First-principles data

[HSE06+D3(BJ)//r²SCAN+rVV10] a 4-atom Zn cluster on monolayer 1T-HfS2, unreacted with the surface (remark: the same calculation in r2SCAN+rVV10 missed its lab check; the program warned about an electronic state): energy difference between heaped or upright and flat-lying structures (former minus latter) = 0.48 eV
[r²SCAN+rVV10] cluster of 5 Bi atoms on Ag(111), unreacted with the surface (remark: this method missed its lab check): energy difference between heaped or upright and flat-lying structures (former minus latter) = 0.94 eV